Calculated properties

* Cu₈SeO₃ [F4̄3m]: DFT (PBEsol) (remark: doubtful: the cell and its end members may not have kept one structure) energy of mixing from Cu2O and Cu2Se in the Pn-3m structure 100.4 meV/atom
* Cu₄SeO [P4̄3m]: hybrid DFT (HSE06) (remark: doubtful: the cell and its end members may not have kept one structure) energy of mixing from Cu2O and Cu2Se in the Pn-3m structure -1.390 meV/atom